DFT results

ordered Zn<sub>0.2</sub>Cd<sub>0.4</sub>Hg<sub>0.4</sub>Se<sub>0.4</sub>Te<sub>0.6</sub> in Cm was studied in AM05 (remark: doubtful: it includes the strain energy of another functional's geometry), where its ΔE<sub>mix</sub> vs. Cm Cd<sub>3</sub>Hg<sub>2</sub>Se<sub>2</sub>Te<sub>3</sub> and Cm Zn<sub>3</sub>Hg<sub>2</sub>Se<sub>2</sub>Te<sub>3</sub> equals 2.132 meV per atom.